| crystal | space group | case | theory | result |
|---|---|---|---|---|
| Si2CGe | Cm | (010) surface, 8.5 Å film | PBEsol+D3(BJ) | electron affinity χ 4.83 eV |
| InAl2As2Sb | Imm2 | (100) surface, 4.2 Å film | LDA | ionization energy 5.33 eV |
| Sb4Se3Te3 | Pm, No. 6 | 2D sheet, 2 layers | PBE+D3(BJ) | cleavage energy 0.44 J/m^2 |
| CdMg3O6Zn2 | P31m, No. 157 | - | HSEsol | theoretical minimum direct energy gap 2.882 eV |